Calculated properties

Zn3Hf5 (P4/mmm) was studied in HSE06 (remark: doubtful: it includes the strain energy of another functional's geometry), where its formation energy equals -0.19 eV/atom.